Calculated properties

MS1 predicts that NdKSe2 (R-3m) (remark: not the ground state) has a ΔE_f of -1.89 eV atom⁻¹.

DFT (r2SCAN) gives Fe2Ru9Au (P4/mmm) (remark: doubtful) a ΔE_f of 0.25 eV atom⁻¹.